## hexagonal InAl<sub>2</sub>P<sub>2</sub>As (P6<sub>3</sub>mc), Ge atom occupying an As lattice site, 1-in-8 replacement
PBEsol+D3 results
remark: doubtful: it includes the strain energy of another functional's geometry
substitution energy: 1.01 eV

## orthorhombic Ru<sub>2</sub>NiAgAl<sub>6</sub> (Amm2), neutral Ni-on-Ru antisite (next to 9 Al, 1 Ni and 4 Ru), relative to the pure elements, supercell of 30 atoms
r²SCAN results
formation energy: 1.26 eV